First-principles data

MoSeTe (P3m1, #156) (-0.75% (0001) biaxial strain) was studied in PET-OMat-S+D3(BJ) (machine-learned potential), where its volume equals 21.7 A^3/atom. W$_{2}$Ag intermetallic (Fmmm, #69) (-1.5% axial strain in the [100] direction) was studied in EAM (force field), where its volume equals 16.8 A^3/atom. MgCr2S4 (Fd-3m) was studied in DFT (PBEsol), where its volume equals 18.2 A^3/atom. AlB5N6 (Amm2) (at 2 GPa) was studied in rev-vdW-DF2, where its volume equals 9.4 A^3/atom. InAlN$_{2}$ (indium aluminum nitride) (P3m1, #156) was studied in DFT (PBEsol), where its volume equals 12.9 A^3/atom. TiWAl$_{6}$ intermetallic (Cmmm, #65) was studied in r2SCAN meta-GGA, where its volume equals 15.1 A^3/atom. In$_{3}$Se$_{2}$S (Cm, #8) was studied in DFT-LDA, where its volume equals 27.2 A^3/atom. Within PET-OMat-S (machine-learned potential), Na5AgTe3 (P-62m) is found to have a volume of 33.8 A^3/atom. Within DFT (PBE), TiMoN$_{2}$ (titanium molybdenum nitride) (P3m1, #156) (+2.4% (0001) biaxial strain) is found to have a volume of 10.3 A^3/atom. Within PET-OMat-S+D3(BJ) (machine-learned potential), In$_{4}$GaP$_{5}$ (indium gallium phosphide) (Cm, #8) (+3% (010) biaxial strain) is found to have a volume of 25.4 A^3/atom. Rb$_{3}$TaSe$_{4}$ (rubidium tantalum selenide) (I$\bar{4}$2m, #121) was studied in PET-OMat-S (machine-learned potential), where its volume equals 46.9 A^3/atom. Within AM05, Ag$_{2}$NiSn intermetallic (Fm$\bar{3}$m, #225) is found to have a volume of 16.3 A^3/atom.